{"compound": "K2RhF6", "system": "(10-10) film, about 10 Å thick", "method": "PBEsol", "net magnetic moment [μB per atom]": 0.1}
{"compound": "TaWN2", "space_group": "Imm2", "system": "(100) surface, 8.7 Å film", "method": "r²SCAN", "theoretical band gap [eV]": 0.0}
{"compound": "rhombohedral Zr2N2ClBr", "space_group": "#160", "system": "2D sheet, 2-layer", "method": "PBE+D3(BJ)", "cleavage energy [J/m²]": 0.3}
{"compound": "tetragonal Pb3SSeTe (100)", "space_group": "#107", "system": "8.7 Å thick film", "method": "PBE", "theoretical smallest direct gap [eV]": 0.858}
{"compound": "gamma-molybdenum monocarbide", "system": "neutral interstitial nitrogen atom, Mo-rich limit, 36-atom supercell", "method": "PBE", "formation energy [eV]": 3.5}
{"compound": "orthorhombic silver(III) oxide (010)", "space_group": "#43", "system": "9.7 Å thick film", "method": "SevenNet-l3i5 (machine-learned potential)", "surface energy [J/m²]": 0.8}
{"compound": "full-Heusler Co2FeAl", "system": "substitutional chromium impurity at the iron site, 1-in-8 replacement", "method": "PBEsol", "substitution energy [eV]": 0.6}
{"compound": "rhombohedral SnSb2Te4", "space_group": "#166", "system": "2D sheet, 1 monolayer", "method": "r2SCAN+rVV10", "remark": "doubtful: it includes the strain energy of another functional's geometry", "formation energy [eV per atom]": -0.1}
{"compound": "orthorhombic Au6SnGe", "space_group": "#25", "system": "substitutional lead impurity at the tin site, 1-in-4 replacement", "method": "PBEsol", "lattice constant a [Å]": 4.754, "lattice constant b [Å]": 6.173, "lattice constant c [Å]": 4.925, "mean distance from the doped site to its 12 nearest neighbours [Å]": 3.021, "change in volume per atom [%]": 1.174}
{"compound": "trigonal Ga3Al3P2As4", "space_group": "#156", "system": "substitutional lead impurity at the gallium site (site 3 of 3), 1-in-9 replacement", "method": "WC", "remark": "doubtful", "net spin moment of the cell [μB]": 0.244, "largest spin moment on one atom [μB]": 0.027}
{"compound": "triclinic Si3GeAs4O2", "space_group": "#1", "method": "MACE-MPA-0 (machine-learned potential)", "volume [Å³ per atom]": 22}
{"compound": "tetragonal TiCrN2 (110)", "space_group": "#123", "system": "4.2 Å thick film", "method": "PBE", "remark": "doubtful: it includes the strain energy of another functional's geometry", "surface energy [J/m²]": 1.2}
{"compound": "tetragonal MgZn4O5", "space_group": "#139", "system": "substitutional gallium impurity at the zinc site (site 2 of 2), 1-in-20 replacement", "method": "PET-OMat-S+D3(BJ) (machine-learned potential)", "substitution energy [eV]": -0.1}
{"compound": "trigonal ZrSiC2", "space_group": "#156", "system": "substitutional gallium impurity at the silicon site (site 3 of 3), 1-in-9 replacement", "method": "PET-OMAD-S (machine-learned potential)", "substitution energy [eV]": 1.7}
{"compound": "CdHgS2", "system": "(11-20)-oriented film, thickness ≈ 8 Å, Se substituted for the outermost S", "method": "revPBE", "electron affinity [eV]": 4.2}
{"compound": "monoclinic Sb4SeTe5 (010)", "space_group": "#12", "system": "8.5 Å thick film", "method": "MS2", "theoretical smallest direct gap [eV]": 0.789}
{"compound": "tetragonal zirconia (100)", "space_group": "#137", "system": "8.9 Å thick film", "method": "LDA", "theoretical band gap [eV]": 3.0, "expt.": "bulk ZrO2 (tetragonal, P42/nmc): band gap = 5.8 eV"}
{"compound": "tetragonal LaIrGe3", "space_group": "#107", "system": "substitutional silicon impurity at the germanium site (4-fold site), x_Si = 16.7%", "method": "r²SCAN", "lattice constant a [Å]": 4.421, "lattice constant c [Å]": 10.07, "mean distance from the doped site to its 4 nearest neighbours [Å]": 2.538, "change in volume per atom [%]": -1.462}
{"compound": "orthorhombic WMoO6", "space_group": "#31", "method": "r2SCAN+rVV10", "hole mass (harmonic mean over directions) [m_e]": 1.732}
{"compound": "orthorhombic Sn3ZnO4", "space_group": "#25", "system": "2D sheet, 2-layer", "method": "PBE+D3(BJ)", "remark": "doubtful", "ionization potential [eV]": 4.0}
{"compound": "BSb", "space_group": "F-43m", "system": "(110) surface, 7.4 Å film", "method": "HSE03", "electron affinity [eV]": 4.4}
{"compound": "tetragonal CSi3", "space_group": "#115", "system": "substitutional cobalt impurity at the silicon site (next to 2 C), 1-in-24 replacement", "method": "GFN1-xTB (tight binding)", "density of states within about 0.4 eV of the Fermi level [states/eV per atom]": 0.260}
{"compound": "tetragonal Si3Ge", "space_group": "#115", "method": "PBEsol", "density [g/cm³]": 3.136, "mean distance to the nearest neighbour [Å]": 2.372, "mean distance from Si to its 4 nearest neighbours [Å]": 2.375, "mean distance from Ge to its 4 nearest neighbours [Å]": 2.398}
{"compound": "trigonal TaMoN2 (10-10)", "space_group": "#164", "system": "7.5 Å thick film", "method": "WC", "density of states within about 0.2 eV of the Fermi level [states/eV per atom]": 0.418}
{"compound": "Mg2PdAg", "space_group": "P4/mmm", "system": "Pb substituting for Ag, 1 in 8", "method": "vdW-DF2", "density of states within about 0.4 eV of the Fermi level [states/eV per atom]": 0.321}
{"compound": "gallium selenide", "system": "neutral selenium antisite on the gallium site in a sheet, 36 atoms/cell", "method": "PBE", "height between the outermost atoms [Å]": 4.950, "mean outward shift of the defect site's first shell of neighbours [Å]": 0.214, "largest shift of a host atom [Å]": 0.249}
{"compound": "rhombohedral Lu6AlGaO12", "space_group": "#148", "method": "PBEsol", "density [g/cm³]": 8.919, "mean distance to the nearest neighbour [Å]": 2.031, "lattice constant a [Å]": 9.091, "lattice constant c [Å]": 10.44, "mean distance from Al to its 6 nearest neighbours [Å]": 1.934, "mean distance from Ga to its 6 nearest neighbours [Å]": 2.025}
{"compound": "tetragonal SnGeO2", "space_group": "#129", "system": "neutral oxygen vacancy (next to 4 Ge), vs. pure elements, 32 atoms/cell", "method": "r²SCAN", "remark": "doubtful: it includes the strain energy of another functional's geometry", "formation energy [eV]": 4.3}
{"compound": "orthorhombic Sc2SnGeSb2Te8", "space_group": "#21", "method": "PET-OMat-S (machine-learned potential)", "remark": "doubtful: the cell and its end members may not have kept one structure", "energy of mixing from ScGeSbTe4 and ScSnSbTe4 in the I-4m2 structure [meV/atom]": -2.281}
{"compound": "3R-niobium disulfide", "system": "2D sheet, 1 monolayer", "method": "PBE", "work function [eV]": 6.1}
{"compound": "ε-Ag3Sn", "space_group": "Pmmn", "system": "(100) surface, 9.6 Å film", "method": "r²SCAN", "work function [eV]": 4.5}
{"compound": "trigonal CdBeSeTe", "space_group": "#156", "system": "substitutional antimony impurity at the tellurium site, 1-in-9 replacement", "method": "PBE", "substitution energy [eV]": 1.7}